Computed values

formula; space group; case; method; remark; work function [eV]
BaCrS3; P63/mmc; (10-10) surface, 11.4 Å film; PBEsol; -; 4.09
LaPdAg₂In₄(101̄0) surface; No. 166; thickness t = 4.0 Å; r²SCAN; -; 3.90
Ir6NiGa5; Immm; (001) surface, 19.1 Å film; PBEsol; -; 5.12
Co₇Ni₂(101̄1) surface; No. 162; thickness t = 9.4 Å; r²SCAN; -; 4.49
Ba₅Ga(110) surface; No. 123; thickness t = 8.8 Å; r2SCAN+SOC; -; 2.39
Ti₅Ge(100) surface; No. 65; thickness t = 7.8 Å; r2SCAN+SOC; -; 3.88
CaTi2Ir2; I4/mmm; (100) surface, 4.2 Å film; HSEsol+SOC; -; 3.25
Au₂Cu(001) surface; No. 139; thickness t = 5.5 Å; PBEsol; -; 5.10
NiCu₂Al₃(101) surface; No. 123; thickness t = 11.2 Å; HSE03; -; 4.18
ordered W₀.₇₅Mo₀.₂₅C; -; slab cut parallel to the (100) plane, ~7 Å slab cut parallel to {11-20} of the hexagonal parent structure, with Cr occupying the outermost Mo sites; LDA; doubtful; 4.54
Sr₂PdIn₂(010) surface; No. 12; thickness t = 8.8 Å; HSEsol; -; 3.18
IrRhZnSn(110) surface; No. 216; thickness t = 11.0 Å; PBEsol; -; 4.95
TaNbMo2; P4/mmm; (110) surface, 9.0 Å film; LDA; -; 4.75
La₂C₂O; -; slab cut parallel to the (010) plane, thickness ≈ 9 Å, indices referred to the ordered cell, Si substituted for the outermost C; BLYP; -; 2.69
Pd5SnTe2; I4/mmm; sheet, 1 layer; rev-vdW-DF2; doubtful; 4.49
Mg2GaGe; P21/m; (010) surface, 6.0 Å film; SOGGA; -; 4.07
SrZn₂Al₂(100) surface; No. 139; thickness t = 4.2 Å; TM; -; 3.38
CuGeSiP3; -; (010) film, about 8 Å thick (on the ordered crystal's own axes); PBEsol; -; 5.15
HfMoSn₃Se₁₀; No. 8; two-dimensional structure, thickness of 2 layers; rev-vdW-DF2; -; 5.76
Sc2Co2Si; Immm; (100) surface, 3.8 Å film; PBEsol; -; 3.76
Hf₂Zr₂NbN₅(110) surface; No. 107; thickness t = 4.5 Å; r²SCAN; -; 2.86
LaAlGe2; -; (001) film, about 7 Å thick (on the ordered crystal's own axes), with Cu for the outermost Al; HSE06; doubtful: this k-mesh is coarse for a metal; 3.99
LaMn6Sn4Ge2; P6/mmm; (10-11) surface, 8.1 Å film; r²SCAN; doubtful; 4.35
FeZn₂(110) surface; No. 63; thickness t = 10.2 Å; HSE06; doubtful; 4.33
TiAl2; Pmmn; (100) surface, 4.6 Å film; LDA; -; 4.02
IrCuZnGa; -; (100) film, about 10 Å thick, with Au for the outermost Cu; HSEsol; -; 4.70
TiMo₂(110) surface; No. 139; thickness t = 11.0 Å; MVS; -; 4.57
Ca₂Ag₆Zn(0001) surface; No. 164; thickness t = 12.1 Å; MGGAC; -; 4.09
VPt8; -; (110) film, about 12 Å thick, with Pd for the outermost Pt; PBEsol; -; 4.95
Mg₂YGa₄(001) surface; No. 15; thickness t = 14.4 Å; PBEsol; -; 3.91
Ni₃Cu₅In₄(101̄0) surface; No. 164; thickness t = 11.1 Å; r2SCAN+rVV10; -; 4.53
Ti5Ni7; P-3m1; (10-10) surface, 4.1 Å film; HSE06; -; 4.10